Simulation summary

diamond (carbon), S_C-S_C complex, charge -1, spin 1/2, about Cs symmetry, nucleus: C with 4 C at 1.48 to 1.56 Å, 2.43 Å from the atom with the most spin, mean of 2 alike / r2SCAN on HSE06 geometries (remark: in a test radical the isotropic part was over 25% off the all-electron value) / carbon-13 contact hyperfine coupling: 36.1 MHz / b(¹³C) (where A∥ = a + 2b): 1.77 MHz
4H-carborundum in P6₃mc, #186, B_C-Be_Si complex, 4H polytype, charge 0, spin 1/2, on the hexagonal site of Si and the quasi-cubic site of C, about Cs symmetry, nucleus: C with 1 Be at 1.82 Å and 3 Si at 1.86 to 1.88 Å, 3.19 Å from the atom with the most spin, mean of 2 alike / HSE06 hybrid DFT (remark: this charge is never the stable one; probably depends on the cell's size) / carbon-13 contact hyperfine coupling: 10.4 MHz / b(¹³C) (where A∥ = a + 2b): 8.53 MHz / spin density integrated over the atom's Voronoi cell: 0.080 electrons / s-orbital spin population in the atom's PAW sphere: 0.003 electrons / l = 1 component of the spin population in the atom's PAW sphere: 0.048 electrons